Calculations on tetragonal Hf₅Co₄Pd [P4/mmm, #123] with r2SCAN yield an a-axis lattice constant of 3.179 Å and a c of 16.21 Å.
With r2SCAN, we obtain for potassium on the barium site (8-fold site) in rhombohedral Ba₄IrO₆ [R3̄c, #167] (1/16 substitution) (remark: doubtful: the cells may differ in a second way, such as a distortion that only some of them made, so their differences needn't come from the stated change) an energy of substitution of 2.44 eV.
With HSE06, we obtain for a (112̄0)-oriented trigonal InAlBP₃ surface [P3m1, #156] (7.4 Å thick) a calculated VBM–CBM gap of 1.53 eV.
Calculations on C substituting for N in Np2NSb [R-3m] (25% C) with HISS yield a total spin magnetic moment of the cell of 28.61 μ_B and a largest atomic spin magnetic moment of 3.276 μ_B.
Calculations on orthorhombic Hf₃Ru₄Al [Pmmm, #47] with LDA yield an average volume per atom of 15.3 Å^3/atom.
With r2SCAN, we obtain for molybdenum on the tin site in LN-type ZnSnO₃ (1/8 substitution) a total spin magnetic moment of the cell of 2.001 μ_B.
With PBEsol, we obtain for orthorhombic LaCuRuGe₂ [F222, #22] a θ_D from the mean sound velocity of 286.9 K.
Calculations on a (112̄0)-oriented hexagonal V₄ZnAlC₂ surface [P6̄m2, #187] (7.2 Å thick) with r2SCAN yield a WF of 3.72 eV.